Computed values

A Ga atom (neighbours O at 1.79, 1.85 and 1.88 Å; H at 1.58 Å; nearest metal Zn at 2.93 Å; 1.58 Å from the defect) at an O vacancy holding one H (charge -1; as H on metal; the missing O was bonded to 2 In and 2 Ga; nearest metals Ga at 2.1 Å, In at 2.4 Å, Ga at 2.4 Å, In at 2.8 Å and In at 3.2 Å) in amorphous InGaZnO4 (cooled at 270 K/ps) was studied in r2SCAN ΔSCF (remark: not checked against measurements; a learned potential made the glass; it may ionize in a larger cell; metals trap two of the electrons, and in HSE06 such forms are almost never as stable as charge +1; includes a lasting rearrangement of the glass; without the cell's charged background, about 0.2 eV higher per unit of positive charge), where its EB(Ga 2p) − ⟨EB(Ga 2p, defect-free film)⟩ equals -0.75 eV.